Ta9V2S2 (I4/mmm) by r2SCAN → largest atomic moment 0.83 μB, magnetisation 0.00 T, size of the spin polarisation at Fermi level 0.00 %, lead of parallel spins over the best other order -4.6 meV per magnetic atom
Cu2Ni2VW3O16 (P2) by r2SCAN (remark: the magnetic order is undecided) → largest atomic moment 1.58 μB, magnetisation 0.00 T, size of the spin polarisation at Fermi level 0.00 %, lead of parallel spins over the best other order -22 meV per magnetic atom
Ca3V5O12 (R-3c) by r²SCAN+U → largest atomic moment 1.55 μB, magnetisation 0.34 T, lead of parallel spins over the best other order 10 meV per magnetic atom
RbKLi2Mn4As4 (Cm) by r2SCAN → largest atomic moment 3.94 μB, magnetisation 0.00 T, lead of parallel spins over the best other order -362 meV per magnetic atom
La16Ni7GaO24F16 (P-1) by r²SCAN+U (remark: the magnetic order is undecided) → largest atomic moment 1.68 μB, magnetisation 0.04 T, lead of parallel spins over the best other order -54 meV per magnetic atom
Co2ZrGe (P6_3/mmc) by r2SCAN → largest atomic moment 1.28 μB, magnetisation 0.00 T, size of the spin polarisation at Fermi level 0.00 %, lead of parallel spins over the best other order -60 meV per magnetic atom
Mn2TiO5 (Cmc21) by HSE06 → largest atomic moment 3.32 μB, magnetisation 0.00 T, lead of parallel spins over the best other order -2 meV per magnetic atom
Sc6MgN2 (P-3m1) by r2SCAN (remark: the magnetic order is undecided) → largest atomic moment 0.48 μB, magnetisation 0.00 T, size of the spin polarisation at Fermi level 0.00 %, lead of parallel spins over the best other order -1 meV per magnetic atom
Ta4FeSiB2 (I4/mcm) by r2SCAN → largest atomic moment 2.19 μB, magnetisation 0.00 T, size of the spin polarisation at Fermi level 0.00 %, lead of parallel spins over the best other order -24 meV per magnetic atom
CuMg(OH)4 (P-1) by r²SCAN+U+rVV10 → largest atomic moment 0.73 μB, magnetisation 0.00 T, lead of parallel spins over the best other order -3 meV per magnetic atom
Sc15Mg6B18F2 (P31m) by r2SCAN (remark: the magnetic order is undecided) → largest atomic moment 0.41 μB, magnetisation 0.05 T, size of the spin polarisation at Fermi level 6 %, lead of parallel spins over the best other order 0.0 meV per magnetic atom
MgCoO3 (P-1) by r²SCAN+U → largest atomic moment 0.93 μB, magnetisation 0.00 T, lead of parallel spins over the best other order -8 meV per magnetic atom
CaMg5Ni2O8 (I4/mmm) by r²SCAN+U+rVV10 → largest atomic moment 1.66 μB, magnetisation 0.00 T, lead of parallel spins over the best other order -124 meV per magnetic atom
Cr4Nb9S16 (C2) by r2SCAN (remark: the magnetic order is undecided) → largest atomic moment 3.45 μB, magnetisation 0.00 T, lead of parallel spins over the best other order -194 meV per magnetic atom
Tb6Pt4Sn3 (I4/mcm) by r2SCAN (remark: 4f moments left out) → largest atomic moment 0.05 μB, magnetisation 0.04 T, size of the spin polarisation at Fermi level 5 %
Ca2Fe2O5 (dicalcium ferrite) (P-3m1) by HSE06 → largest atomic moment 3.72 μB, magnetisation 0.00 T, lead of parallel spins over the best other order -110 meV per magnetic atom; vs lab value: Ca2Fe2O5 (Pnma): ordered moment = 4.5 μB (for Fe, 4.2 K)
TiCoRu2B (P4/mbm) by r2SCAN → largest atomic moment 2.25 μB, magnetisation 0.36 T, size of the spin polarisation at Fermi level 11 %, lead of parallel spins over the best other order 14 meV per magnetic atom
orthorhombic gadolinium orthoaluminate by r2SCAN → largest atomic moment 6.87 μB, magnetisation 0.00 T, lead of parallel spins over the best other order -2 meV per magnetic atom; vs lab value: ordered moment = 6.1 μB (for Gd, below 0.83 of the Néel temperature, neutron diffraction)
Hg32Be7TcSe40 (P-4) by r²SCAN+rVV10 → largest atomic moment 3.04 μB, magnetisation 0.00 T, size of the spin polarisation at Fermi level 0.00 %, lead of parallel spins over the best other order -8 meV per magnetic atom
Ag11V12O36 (C2) by r²SCAN+U (remark: the magnetic order is undecided) → largest atomic moment 0.12 μB, magnetisation 0.01 T, size of the spin polarisation at Fermi level 69 %, lead of parallel spins over the best other order 3 meV per magnetic atom
FeNi12Ga2Sb (I4/mmm) by r2SCAN → largest atomic moment 3.27 μB, magnetisation 0.50 T, size of the spin polarisation at Fermi level 50 %, lead of parallel spins over the best other order 210 meV per magnetic atom
V2In2C (P-3m1) by r2SCAN → largest atomic moment 0.79 μB, magnetisation 0.00 T, size of the spin polarisation at Fermi level 0.00 %, lead of parallel spins over the best other order -30 meV per magnetic atom
Ca2WH6 (R-3m) by r2SCAN → largest atomic moment 0.56 μB, magnetisation 0.23 T
CoIr14Ga15Al (R3m) by r2SCAN (remark: the magnetic order is undecided) → largest atomic moment 0.52 μB, magnetisation 0.00 T, size of the spin polarisation at Fermi level 0.00 %, lead of parallel spins over the best other order -2 meV per magnetic atom